According to harmonic transition-state theory on optB88-vdW//rev-vdW-DF2, the reaction cyclo[C(CH(CH)(CH2))CCHC(CH3)(O)CCH]* → CH3C(O)CCHC(CCH)CH(CH)CH2* on Ru(10-15) (remark: the same calculation in rev-vdW-DF2 missed its lab check on barriers) has a log10 of the forward rate constant in s⁻¹ (200 °C) of 3.4, a log10 of the forward rate constant in s⁻¹ (300 °C) of 5.2, a log10 of the forward rate constant in s⁻¹ (400 °C) of 6.6 and a log10 of the backward rate constant in s⁻¹ (300 °C) of -1.0.
At the harmonic transition-state theory on rev-vdW-DF2 level, the reaction MoCp(CO)2(NO)* → Mo(cyclo[CCHCHCHCH])(CO)2(NO)* + H* on Mo(111) (remark: this method missed its lab check on barriers; the barrier may be too low, as DFT didn't follow the whole path; it probably has a faster way to split) shows a log10 of the forward rate constant in s⁻¹ (200 °C) of 4.9, a log10 of the forward rate constant in s⁻¹ (300 °C) of 6.5, a log10 of the forward rate constant in s⁻¹ (400 °C) of 7.6, a log10 of the backward rate constant in s⁻¹ (300 °C, per site at unit coverages) of 9.3 and a log10 of the reaction probability per collision from the gas (300 °C) of 0.0.